Calculated properties

| Compound | Space group | Case | Theory | Remark | Principal ¹⁷⁷Hf hyperfine value (smallest in size) [MHz] | Principal ¹⁷⁷Hf hyperfine value (middle in size) [MHz] | Principal ¹⁷⁷Hf hyperfine value (largest in size) [MHz] |
|---|---|---|---|---|---|---|---|
| monoclinic HfO2 | P21/c, #14 | H–Sc complex (H_i–Sc_Hf), charge -1, spin 1/2, about C1 symmetry, nucleus: Hf with 7 O at 2.04 to 2.24 Å, 3.38 Å from the atom with the most spin | hybrid DFT (HSE06) | hardly checked against measurements for such a metal; this charge is never the stable one; the orbital term is left out, and may be large; the isotropic part lacks core polarization | 21.9 | 24.7 | 24.8 |
| zircon-type HfSiO4 | - | La–Al complex (La_Hf–Al_Si), charge -1, spin 1/2, about C1 symmetry, nucleus: Hf with 8 O at 2.05 to 2.30 Å, 2.05 Å from the atom with the most spin | hybrid DFT (HSE06) | the isotropic part lacks core polarization | -18.2 | -19.0 | -19.6 |
| A-type La2O3 | - | vacancy–Hf complex (V_O–Hf_La), charge -3, spin 1, on the O site with 4 La at a mean 2.39 Å, about Cs symmetry, nucleus: Hf with 3 O at 2.04 Å, part of the defect, 3.44 Å from the atom with the most spin | hybrid DFT (HSE06) | hardly checked against measurements for such a metal; the ground state is unsure; the isotropic part lacks core polarization | -74.7 | -77.1 | -85.9 |
| AlN | - | Hf–Hf complex (Hf_Al–Hf_Al), charge 0, spin 1, about Cs symmetry, nucleus: Hf with 5 N at 2.05 to 2.90 Å, part of the defect and with the most spin, mean of 2 alike | hybrid DFT (HSE06) | hardly checked against measurements for such a metal; the ground state is unsure; the orbital term is left out, and may be large; the isotropic part lacks core polarization | 42.7 | 46.2 | 87.3 |